{"compound": "ordered Cs₀.₇₅Rb₀.₂₅Te", "space_group": "Pm, #6", "method": "LAK", "remark": "doubtful: it includes the strain energy of another functional's geometry", "excess enthalpy over a mechanical mixture of Pbam CsTe and Pbam RbTe [meV per atom]": 5.003}
{"compound": "ordered Cs₀.₂₅Rb₀.₇₅Te", "space_group": "Pm, #6", "method": "LAK", "remark": "doubtful: it includes the strain energy of another functional's geometry", "excess enthalpy over a mechanical mixture of Pbam CsTe and Pbam RbTe [meV per atom]": 5.808}